Within PBE+U, Tl6MnO4 (space group P63mc) is found to have a net magnetization of 0.46 Bohr magnetons per atom.

Within MACE-MPA-0+D3(BJ) (machine-learned potential), GdGaAl2O6 (space group R3) is found to have a C44 of 76.48 GPa, a νH of 0.302, a polycrystalline longitudinal elastic wave velocity vl of 6.937 km/s, a transverse elastic wave velocity in the polycrystal of 3.695 km/s and a Debye temperature derived from elastic moduli of 567.8 K.

Within PET-OMat-S (machine-learned potential), Al2AgCo (space group P4/mmm) is found to have a B0 of 105 GPa.

Within DFT (LDA), Zn2GaAl3O8 (space group Cm) (+3% uniaxial strain along [010]) (remark: doubtful) is found to have a mh* (harmonic average over directions) of 1.457 m_0.